DFT results

- SnCl₄/Ge(100)-p(2×2), clean surface with buckled dimers, non-dissociative adsorption, θ = 0.78 nm⁻²: r2SCAN+rVV10 (remark: this method missed its lab check; partly dissociated, with a bond stretched by over 18%; the gap nearly closes, so it's sensitive to the cell and method; at best metastable, as a reacted form is lower in r2SCAN+rVV10) adsorption energy (negative if bound) -2.93 eV